Q: What does r²SCAN give for monoclinic Ba₂Y₃Si₂O₉(BO₃) [P2₁/m, No. 11]?
A: The mass per unit volume is 4.91 g/cm³, the decomposition energy (negative if stable) is 64 meV atom⁻¹ and the atomization energy per atom is 6.67 eV/atom.

Q: What does r²SCAN give for triclinic NaNi₁₇CuIn₃₆Sn₅ [P1, No. 1]?
A: The volume per atom is 19.5 Å³/atom.

Task: estimate the r²SCAN result for TiZn2Ga [P4/mmm] (no spin).
Answer: volume per atom 14.7 Å³/atom

Task: estimate the r²SCAN+rVV10 result for Sr5Bi2Te2 [R3].
Answer: theoretical bandgap 1.59 eV

Q: What does r²SCAN give for the (011) surface of Zr3Ni [Pnma] (no spin)?
A: The surface energy σ is 1.97 J/m².

Task: estimate the HSE result for triclinic LiIn₁₄RuO₂₄ [P-1, No. 2].
Answer: theoretical bandgap 2.36 eV

Q: What does r²SCAN give for tetragonal Sc₂Hf₅NbN₈ [I4/mmm, No. 139]?
A: The incompressibility is 269 GPa.

Q: What does r²SCAN+rVV10 give for orthorhombic YBiS₃ [Pnma, No. 62]?
A: The incompressibility is 60 GPa.

Q: What does the study of doping limits (r²SCAN, against HSE06's band edges) give for triclinic LuNb₁₁O₂₉ [P1, No. 1]?
A: The p-type doping limit above the VBM is 2.68 eV.

Q: What does r²SCAN give for rhombohedral LuSc(BO₃)₂ [R-3, No. 148]?
A: The magnetic moment per atom is 0.00 μB per atom.

Q: What does r²SCAN give for tetragonal Fe₂B [I4/mcm, No. 140] (elements: metals)?
A: The formation energy E_f of the most favorable swap defect between two different elements is 3.05 eV.

Q: What does r²SCAN give for a monoclinic AcCu₈In₇O₁₆(14-1) slab [P2/m, No. 10]?
A: The ionisation energy is 4.69 eV.